Computed values

Within r2SCAN, the (10-10) surface of MgAu2AgAl2 (P-3m1) (3.9 Å film) is found to have a density of states within about 0.2 eV of the Fermi energy of 0.333 states/eV per atom.
The (11-20) surface of Ti4AlSiC2 (P-6m2) (7.6 Å film) was studied in HSE12, where its density of states within about 0.2 eV of the Fermi energy equals 0.306 states/eV per atom.
The (010) surface of orthorhombic GeNi5 (Cmmm, orthorhombic) (d_slab = 10.4 Å) was studied in HISS, where its density of states within about 0.2 eV of the Fermi energy equals 0.167 states/eV per atom, its near-E_F spin polarization equals 30.19 % and its maximum local spin moment equals 0.913 Bohr magnetons.
Within PBEsol, the (100) surface of tetragonal MoV (P4/nmm, tetragonal) (d_slab = 12.2 Å) (remark: doubtful: the cells may differ in a second way, such as a distortion that only some of them made, so their differences needn't come from the stated change) is found to have a density of states within about 0.2 eV of the Fermi energy of 0.946 states/eV per atom.